Relaxed structures from a DFT study of the reaction Cu(hfac)2* → Cu(CF3C(O)CC(CF3)O)(hfac)* + H* on Al-terminated θ-CuAl2(001) precovered with 10.9 H per nm²

They can include metastable forms and reference structures, such as a clean host or a free molecule. Learned potentials proposed many of the starting structures, and made any amorphous part.

A slab (Al80Cu30H20), relaxed in rev-vdW-DF2 with the first 60 atoms held:
130
Lattice="13.5152 0 0 0 13.5152 0 0 0 25" pbc="T T F"
Al 2.275 0.068 6
Al 5.474 0.428 6
Al 13.447 2.275 6
Al 3.131 2.635 6
Al 7.681 2.771 6
Al 10.88 3.131 6
Al 5.338 4.978 6
Al 8.537 5.338 6
Al 13.087 5.474 6
Al 2.771 5.834 6
Al 10.744 7.681 6
Al 0.428 8.041 6
Al 4.978 8.177 6
Al 8.177 8.537 6
Al 2.635 10.384 6
Al 5.834 10.744 6
Al 10.384 10.88 6
Al 0.068 11.24 6
Al 8.041 13.087 6
Al 11.24 13.447 6
Cu 0 0 7.218
Cu 9.461 1.352 7.218
Cu 5.406 2.703 7.218
Cu 1.352 4.055 7.218
Cu 10.812 5.406 7.218
Cu 6.758 6.758 7.218
Cu 2.703 8.109 7.218
Cu 12.164 9.461 7.218
Cu 8.109 10.812 7.218
Cu 4.055 12.164 7.218
Al 3.987 0.924 8.435
Al 7.186 1.284 8.435
Al 11.736 1.419 8.435
Al 1.419 1.779 8.435
Al 9.393 3.627 8.435
Al 12.591 3.987 8.435
Al 3.627 4.122 8.435
Al 6.826 4.482 8.435
Al 1.284 6.33 8.435
Al 4.482 6.69 8.435
Al 9.033 6.826 8.435
Al 12.232 7.186 8.435
Al 6.69 9.033 8.435
Al 9.889 9.393 8.435
Al 0.924 9.529 8.435
Al 4.122 9.889 8.435
Al 12.096 11.736 8.435
Al 1.779 12.096 8.435
Al 6.33 12.232 8.435
Al 9.529 12.591 8.435
Cu 0 0 9.653
Cu 9.461 1.352 9.653
Cu 5.406 2.703 9.653
Cu 1.352 4.055 9.653
Cu 10.812 5.406 9.653
Cu 6.758 6.758 9.653
Cu 2.703 8.109 9.653
Cu 12.164 9.461 9.653
Cu 8.109 10.812 9.653
Cu 4.055 12.164 9.653
Al 13.426 2.288 10.72
Al 0.398 7.96 10.745
Al 5.522 0.403 10.825
Al 10.929 3.093 10.751
Al 5.229 4.993 10.776
Al 8.5 5.237 10.779
Al 13.079 5.427 10.824
Al 10.713 7.677 10.772
Al 8.109 8.555 10.829
Al 5.819 10.665 10.834
Al 10.397 10.925 10.807
Al 0.06 11.268 10.812
Al 2.281 0.081 10.864
Al 7.63 2.615 10.899
Al 3.127 2.667 10.888
Al 2.753 5.859 10.856
Al 4.942 8.11 10.876
Al 2.689 10.38 10.862
Al 8.072 13.088 10.862
Al 11.291 13.404 10.931
Cu 8.125 10.879 12.049
Cu 9.571 1.256 12.127
Cu 5.358 2.684 12.134
Cu 1.382 4.119 12.132
Cu 10.786 5.333 12.089
Cu 6.722 6.719 12.142
Cu 12.1 9.411 12.089
Cu 4.061 12.137 12.14
Cu 0.053 13.457 12.129
Cu 2.713 8.127 12.151
Al 6.841 4.433 12.921
Al 0.92 9.615 12.862
Al 1.269 1.871 13.002
Al 9.461 3.554 12.999
Al 9.089 6.846 13.023
Al 9.799 9.32 13.038
Al 3.966 0.851 13.121
Al 12.58 3.903 13.079
Al 1.148 6.42 13.075
Al 12.153 7.09 13.094
Al 11.835 1.425 13.214
Al 6.286 12.14 13.198
H 8.797 1.848 13.392
Al 3.509 3.927 13.417
H 5.382 9.285 13.444
H 12.74 9.997 13.433
Al 1.876 12.335 13.427
Al 9.387 12.599 13.37
Al 4.585 7.056 13.474
H 6.952 7.713 13.487
Al 3.851 10.011 13.459
H 10.9 11.794 13.647
H 4.052 5.477 13.741
Al 7.037 9.547 13.732
H 6.916 0.071 13.869
H 2.567 1.427 14.003
H 8.164 4.09 14.031
H 1.406 10.728 14.005
Al 12.403 12.449 14.037
Al 6.273 1.647 14.153
H 11.7 0.458 14.645
H 6.435 11.037 14.599
H 4.794 0.846 14.653
H 3.499 3.381 14.933
H 8.921 12.761 14.898
H 2.072 12.868 14.93
H 4.821 7.49 15.001
H 3.525 10.186 15.013
H 12.929 11.719 15.35
H 6.942 2.237 15.469
